Calculated properties

With r²SCAN+rVV10, we obtain for a surface O atom (bonded to Si, and to Hf of the adsorbate; 0.3 Å below the adsorbate-free surface's top heavy atom) beside reacted Hf(OiPr)4 (turned into C12H29HfO4 (with H from the slab, on O)) on OH-terminated α-cristobalite SiO$_{2}$(101) bearing 4.9 single Si–OH groups per square nanometer (θ = 0.61 nm⁻²) (remark: other products may be lower) a d_O-Si of 1.58 Å and a surface–adsorbate O–Hf bond length of 2.06 Å.
With r²SCAN+rVV10, we obtain for an O atom (bonded to 2 Si of the surface) of reacted H2O2 (split into H2O (with no bond to the surface) and O (on Si)) on Si(100)-(2×1), with one Cl on each dimer atom (coverage 0.85 per nm²) (remark: other products may be lower) a r(O_ads–Si_surf) of 1.63 Å and a height above the topmost non-hydrogen atom of the adsorbate-free surface of -1.4 Å.